First-principles data

optB88-vdW//rev-vdW-DF2 gives SiClF3 adsorbed on Si-terminated Mo3Si(110) (remark: the same calculation in rev-vdW-DF2 missed its lab check on binding energies) a harmonic ΔG<sub>ads</sub> at 200 °C, 10 Pa of 0.79 eV, a harmonic ΔG<sub>ads</sub> at 300 °C, 10 Pa of 1.02 eV and a harmonic ΔG<sub>ads</sub> at 400 °C, 10 Pa of 1.24 eV.

r²SCAN+rVV10//rev-vdW-DF2 predicts that Al(CH<sub>3</sub>CH(CH<sub>2</sub>)CH<sub>3</sub>)Cl<sub>2</sub> adspecies on the Al-terminated (100) surface of RuAl (remark: the same calculation in rev-vdW-DF2 missed its lab check on binding energies) has a harmonic ΔG<sub>ads</sub> at 200 °C, 10 Pa of -1.02 eV, a harmonic ΔG<sub>ads</sub> at 300 °C, 10 Pa of -0.73 eV and a harmonic ΔG<sub>ads</sub> at 400 °C, 10 Pa of -0.44 eV.

rev-vdW-DF2 gives SiCl<sub>3</sub>OCH(CH<sub>3</sub>)<sub>2</sub>(ads) on TiSi<sub>2</sub>(021) (C49 structure, Si termination, a < c < b) (remark: this method missed its lab check on binding energies) a harmonic ΔG<sub>ads</sub> at 200 °C, 10 Pa of 0.76 eV, a harmonic ΔG<sub>ads</sub> at 300 °C, 10 Pa of 1.02 eV and a harmonic ΔG<sub>ads</sub> at 400 °C, 10 Pa of 1.28 eV.

optB88-vdW//rev-vdW-DF2 predicts that Mo(CH2CHCH2)Cp(CO)2 adsorbed on Mo(321) (remark: the same calculation in rev-vdW-DF2 missed its lab check on binding energies; some starts fell apart, so it may be short-lived) has a harmonic ΔG<sub>ads</sub> at 200 °C, 10 Pa of -3.79 eV, a harmonic ΔG<sub>ads</sub> at 300 °C, 10 Pa of -3.45 eV and a harmonic ΔG<sub>ads</sub> at 400 °C, 10 Pa of -3.11 eV.

optB88-vdW//rev-vdW-DF2 predicts that cyclo[CH<sub>2</sub>CH<sub>2</sub>CH<sub>2</sub>CH<sub>2</sub>CHCH] on Si-terminated tetragonal WSi<sub>2</sub>(112) (remark: the same calculation in rev-vdW-DF2 missed its lab check on binding energies) has a harmonic ΔG<sub>ads</sub> at 200 °C, 10 Pa of 0.02 eV, a harmonic ΔG<sub>ads</sub> at 300 °C, 10 Pa of 0.30 eV and a harmonic ΔG<sub>ads</sub> at 400 °C, 10 Pa of 0.58 eV.

optB88-vdW//rev-vdW-DF2 gives CH<sub>3</sub>NH<sub>2</sub> adspecies on the Si termination of NiSi<sub>2</sub>(111) (remark: the same calculation in rev-vdW-DF2 missed its lab check on binding energies) a harmonic ΔG<sub>ads</sub> at 200 °C, 10 Pa of 0.18 eV, a harmonic ΔG<sub>ads</sub> at 300 °C, 10 Pa of 0.42 eV and a harmonic ΔG<sub>ads</sub> at 400 °C, 10 Pa of 0.66 eV.

rev-vdW-DF2 predicts that TiCpCl3 adsorbed on Al-terminated γ-TiAl(110) (remark: this method missed its lab check on binding energies) has a harmonic ΔG<sub>ads</sub> at 200 °C, 10 Pa of 0.36 eV, a harmonic ΔG<sub>ads</sub> at 300 °C, 10 Pa of 0.61 eV and a harmonic ΔG<sub>ads</sub> at 400 °C, 10 Pa of 0.87 eV.

optB88-vdW//rev-vdW-DF2 predicts that CO adsorbed on Si-terminated PtSi(011) (axes b < a < c) (remark: the same calculation in rev-vdW-DF2 missed its lab check on binding energies) has a harmonic ΔG<sub>ads</sub> at 200 °C, 10 Pa of 0.50 eV, a harmonic ΔG<sub>ads</sub> at 300 °C, 10 Pa of 0.72 eV and a harmonic ΔG<sub>ads</sub> at 400 °C, 10 Pa of 0.94 eV.

rev-vdW-DF2 gives HMe-amd adsorbed on Si-terminated CoSi2(111) (HMe-amd: N,N'-dimethylacetamidine) (remark: this method missed its lab check on binding energies) a harmonic ΔG<sub>ads</sub> at 200 °C, 10 Pa of -0.13 eV, a harmonic ΔG<sub>ads</sub> at 300 °C, 10 Pa of 0.15 eV and a harmonic ΔG<sub>ads</sub> at 400 °C, 10 Pa of 0.42 eV.

r²SCAN+rVV10//rev-vdW-DF2 predicts that AlI adspecies on the Al termination of Al<sub>3</sub>Ti(110) (remark: the same calculation in rev-vdW-DF2 missed its lab check on binding energies) has a harmonic ΔG<sub>ads</sub> at 200 °C, 10 Pa of -1.41 eV, a harmonic ΔG<sub>ads</sub> at 300 °C, 10 Pa of -1.17 eV and a harmonic ΔG<sub>ads</sub> at 400 °C, 10 Pa of -0.93 eV.

RPBE//rev-vdW-DF2 predicts that SiFI3 adsorbate on the silicon-terminated (112) face of tetragonal-phase MoSi2 (remark: the same calculation in rev-vdW-DF2 missed its lab check on binding energies; an adsorbate has partly split) has a harmonic ΔG<sub>ads</sub> at 200 °C, 10 Pa of 0.61 eV, a harmonic ΔG<sub>ads</sub> at 300 °C, 10 Pa of 0.85 eV and a harmonic ΔG<sub>ads</sub> at 400 °C, 10 Pa of 1.10 eV.

optB88-vdW//rev-vdW-DF2 gives Al(CH3)2Br adsorbed on Al-terminated Al3Ta(110) (remark: the same calculation in rev-vdW-DF2 missed its lab check on binding energies) a harmonic ΔG<sub>ads</sub> at 200 °C, 10 Pa of -0.12 eV, a harmonic ΔG<sub>ads</sub> at 300 °C, 10 Pa of 0.16 eV and a harmonic ΔG<sub>ads</sub> at 400 °C, 10 Pa of 0.44 eV.

rev-vdW-DF2 gives Al(CH3)2I adsorbed on Cu(111) (remark: this method missed its lab check on binding energies) a harmonic ΔG<sub>ads</sub> at 200 °C, 10 Pa of -0.34 eV, a harmonic ΔG<sub>ads</sub> at 300 °C, 10 Pa of -0.08 eV and a harmonic ΔG<sub>ads</sub> at 400 °C, 10 Pa of 0.18 eV.

optB88-vdW//rev-vdW-DF2 gives Al(CH3C(O)CHC(O)CH3)Cl<sub>2</sub> adsorbed at the Al/Co-terminated (110) face of CoAl (acac: acetylacetonate) (remark: the same calculation in rev-vdW-DF2 missed its lab check on binding energies) a harmonic ΔG<sub>ads</sub> at 200 °C, 10 Pa of -0.46 eV, a harmonic ΔG<sub>ads</sub> at 300 °C, 10 Pa of -0.14 eV and a harmonic ΔG<sub>ads</sub> at 400 °C, 10 Pa of 0.18 eV.

r²SCAN+rVV10//rev-vdW-DF2 predicts that SiH<sub>4</sub> on the Ru/Si-terminated CsCl-type RuSi(110) surface (remark: the same calculation in rev-vdW-DF2 missed its lab check on binding energies; some starts fell apart, so it may be short-lived) has a harmonic ΔG<sub>ads</sub> at 200 °C, 10 Pa of -0.64 eV, a harmonic ΔG<sub>ads</sub> at 300 °C, 10 Pa of -0.41 eV and a harmonic ΔG<sub>ads</sub> at 400 °C, 10 Pa of -0.18 eV.

rev-vdW-DF2 gives TaCl<sub>5</sub> adspecies on the Si termination of TaSi<sub>2</sub>(10-12) (remark: this method missed its lab check on binding energies) a harmonic ΔG<sub>ads</sub> at 200 °C, 10 Pa of -0.35 eV, a harmonic ΔG<sub>ads</sub> at 300 °C, 10 Pa of -0.06 eV and a harmonic ΔG<sub>ads</sub> at 400 °C, 10 Pa of 0.23 eV.

r²SCAN+rVV10//rev-vdW-DF2 predicts that N2H4(ads) on Ru(10-15) (remark: the same calculation in rev-vdW-DF2 missed its lab check on binding energies) has a harmonic ΔG<sub>ads</sub> at 200 °C, 10 Pa of -0.98 eV, a harmonic ΔG<sub>ads</sub> at 300 °C, 10 Pa of -0.72 eV and a harmonic ΔG<sub>ads</sub> at 400 °C, 10 Pa of -0.47 eV.

optB88-vdW//rev-vdW-DF2 gives Rh(Me-amd)(CO)2 adsorbed on Si-terminated MnP-type RhSi(011) (axes b < a < c) (Me-amd: N,N'-dimethylacetamidinate) (remark: the same calculation in rev-vdW-DF2 missed its lab check on binding energies; some starts fell apart, so it may be short-lived) a harmonic ΔG<sub>ads</sub> at 200 °C, 10 Pa of -2.01 eV, a harmonic ΔG<sub>ads</sub> at 300 °C, 10 Pa of -1.68 eV and a harmonic ΔG<sub>ads</sub> at 400 °C, 10 Pa of -1.36 eV.

rev-vdW-DF2 gives the Si-terminated TiSi(210) slab with CH<sub>3</sub>Br adsorbed (bulk axes b < c < a) (remark: this method missed its lab check on binding energies) a harmonic ΔG<sub>ads</sub> at 200 °C, 10 Pa of 0.32 eV, a harmonic ΔG<sub>ads</sub> at 300 °C, 10 Pa of 0.54 eV and a harmonic ΔG<sub>ads</sub> at 400 °C, 10 Pa of 0.75 eV.

optB88-vdW//rev-vdW-DF2 predicts that cyclo-CH<sub>2</sub>CH<sub>2</sub>CH<sub>2</sub>CH<sub>2</sub>CH<sub>2</sub>_ads at the Hf/N-terminated HfN(100) surface (remark: the same calculation in rev-vdW-DF2 missed its lab check on binding energies; the program warned about an electronic state) has a harmonic ΔG<sub>ads</sub> at 200 °C, 10 Pa of 0.54 eV, a harmonic ΔG<sub>ads</sub> at 300 °C, 10 Pa of 0.78 eV and a harmonic ΔG<sub>ads</sub> at 400 °C, 10 Pa of 1.01 eV.

optB88-vdW//rev-vdW-DF2 predicts that AlI<sub>3</sub>(ads) on RhAl(110) with Al/Rh termination (remark: the same calculation in rev-vdW-DF2 missed its lab check on binding energies; some starts fell apart, so it may be short-lived) has a harmonic ΔG<sub>ads</sub> at 200 °C, 10 Pa of -1.65 eV, a harmonic ΔG<sub>ads</sub> at 300 °C, 10 Pa of -1.38 eV and a harmonic ΔG<sub>ads</sub> at 400 °C, 10 Pa of -1.12 eV.

RPBE//rev-vdW-DF2 gives AlH<sub>2</sub>I(ads) on NiAl(110) with Al/Ni termination (remark: the same calculation in rev-vdW-DF2 missed its lab check on binding energies) a harmonic ΔG<sub>ads</sub> at 200 °C, 10 Pa of -0.12 eV, a harmonic ΔG<sub>ads</sub> at 300 °C, 10 Pa of 0.15 eV and a harmonic ΔG<sub>ads</sub> at 400 °C, 10 Pa of 0.41 eV.

optB88-vdW//rev-vdW-DF2 predicts that adsorbed NH<sub>3</sub> on Ni–Si-terminated NiSi(010) (lattice constants ordered b < a < c) (remark: the same calculation in rev-vdW-DF2 missed its lab check on binding energies) has a harmonic ΔG<sub>ads</sub> at 200 °C, 10 Pa of 0.12 eV, a harmonic ΔG<sub>ads</sub> at 300 °C, 10 Pa of 0.35 eV and a harmonic ΔG<sub>ads</sub> at 400 °C, 10 Pa of 0.58 eV.

optB88-vdW//rev-vdW-DF2 gives CH<sub>3</sub>F(ads) on IrAl(110) with Al/Ir termination (remark: the same calculation in rev-vdW-DF2 missed its lab check on binding energies) a harmonic ΔG<sub>ads</sub> at 200 °C, 10 Pa of 0.71 eV, a harmonic ΔG<sub>ads</sub> at 300 °C, 10 Pa of 0.91 eV and a harmonic ΔG<sub>ads</sub> at 400 °C, 10 Pa of 1.11 eV.